First-principles data

KCu2VS4 [#40] was studied in GGA-PBE, where its total magnetic moment per atom equals 0.00 μB per atom.
K2LiCrCl6 [#164] was studied in r²SCAN+U, where its maximum atomic magnetic moment μ_max equals 2.74 Bohr magnetons, its magnetization equals 0.00 T and its energy change from FM to the most stable non-FM ordering equals -2 meV per magnetic atom.
Within r²SCAN, La3Re2N6 [I4/mmm] is found to have a total magnetic moment per atom of 0.00 μB per atom.
CaHf2O5 [Cmcm] was studied in GGA-PBE, where its volume equals 14.8 Å³ per atom.
HgPt2I6 [#1] was studied in r²SCAN+rVV10, where its volumetric mass density equals 7.40 g/cm3 and its energy of cohesion equals 2.59 eV/atom.
Within r²SCAN, Ba2SrCl6 [#71] is found to have a ΔH_f of -2.91 eV/atom.
CsFeF3 [#15] was studied in r²SCANh, where its r2SCANh band gap equals 2.28 eV and its minimum direct gap minus fundamental gap from r2SCANh equals 0.01 eV.
BaFe2O4 [#46] (transition: Néel) was studied in r²SCAN+U fit to orders, where its θ_CW (fit to energies of magnetic configurations) equals -1331 K, its magnon band width W_mag (fit to spin configurations) equals 132 meV and its spin-wave speed c from a spin model fitted to the energies of magnetic orderings equals 36.6 km/s.